Compound	Symmetry	Functional	Result
KFeCrV₂O₈(OH)	P2₁/m	r2SCAN	largest atomic moment 3.79 μB; magnetisation 0.00 T; lead of parallel spins over the best other order -26.1 meV per magnetic atom
Sr₃(O₃)(O₂)₂	C2	r2SCAN	calculated least direct gap 3.47 eV
half-Heusler ZrCoAs	-	the relaxation of a second structure type (r2SCAN)	calculated change of the functional's gap to the ZrBeSi-type form -1.37 eV; change of volume to the ZrBeSi-type form -2.7 %
Ba₃InN₃	P2₁/m	r2SCAN	volume 26 Å³ per atom
TmCuO₃	Pnma	r2SCAN+U	bulk modulus 197 GPa
LuNbGe	P4/nmm	r2SCAN	formation energy -0.7 eV per atom
ordered InAs₀.₇₅P₀.₂₅	P-43m	HSE06	calculated band gap 0.7 eV
Ba₂Co₂O₅	P2₁	r2SCANh	volume 15 Å³ per atom